DFT results

magnesium oxide (Fm3̄m), nearest-neighbor N_{O}–Al_{Mg} pair, ground-state configuration in each charge state by HSE06 hybrid DFT (remark: not checked against measurements) => change in defect formation energy at -1.5% volumetric strain under hydrostatic deformation, charge state 0 -16 meV, change in defect formation energy at +1.5% volumetric strain under hydrostatic deformation, charge state 0 16 meV, formation energy shift for q = 0 under -2% in-plane biaxial strain on (001), energetically preferred orientation -46 meV, formation energy shift for q = 0 under +2% in-plane biaxial strain on (001), energetically preferred orientation 8 meV, E_form(ε = -1%) − E_form(ε = 0), uniaxial σ ∥ [110], q = 0, lowest-energy orientation -9 meV, E_form(ε = +1%) − E_form(ε = 0), uniaxial σ ∥ [110], q = 0, lowest-energy orientation 4 meV